Simulation summary

r²SCAN predicts that tetragonal CaAg2Se2 [I4/mmm, No. 139] has an orientationally averaged effective hole mass (harmonic average) of 0.637 m0 and a median of the energy distribution of optical transitions of 3.951 eV.
BEEF-vdW predicts that orthorhombic TaNbWC3 [Fmm2, No. 42] has an average DOS within approximately ±0.4 eV of the Fermi level of 0.406 states/eV per atom.
HSE06+D3(BJ) gives rhombohedral RaAl2Br6 [R3, No. 146] (using the RaGa2Br6 cell parameters) a lowest optical-branch frequency at the BZ center (negative for an imaginary mode) of 24.18 1/cm.
DSH predicts that TlKHgTe [F-43m] has a calculated energy band gap of 1.7 eV.
rev-vdW-DF2 gives orthorhombic Sc2S2Se [Immm, No. 71] a calculated energy band gap of 1.1 eV.
MACE-MPA-0 (machine-learned potential) gives orthorhombic La3TaO7 [C2221, No. 20] a cell volume per atom of 15 Å³/atom.
HSE06 gives InAlPSb [R3m] (on the lattice of InGaPSb) a calculated energy band gap of 0.2 eV.
GGA-PBEsol gives KSc2FeO6 [R-3] (on the lattice of KLa2FeO6) a magnetic moment per atom of 0.3 μ_B/atom.
PET-OMat-S (machine-learned potential) gives hexagonal Y2ZnC [P63/mmc, No. 194] a lowest optical-branch frequency at the BZ center (negative for an imaginary mode) of 25.27 1/cm.
HSE06 predicts that full-Heusler TiFe2Ge [Fm-3m, No. 225] (remark: without LO-TO splitting) has a maximum zone-center phonon frequency (no LO-TO splitting) of 323 1/cm.
MS2 gives cubic SrLaCuGa [F-43m, No. 216] (using the CaLaCuGa cell parameters) an average DOS within approximately ±0.2 eV of the Fermi level of 0.624 states/eV per atom and an avg. Fermi velocity vF of 4.946 10⁵ m/s.
PET-OMat-S (machine-learned potential) predicts that trigonal Ta2W2MoN5 [P3m1, No. 156] has a lowest optical-branch frequency at the BZ center (negative for an imaginary mode) of 58.92 1/cm.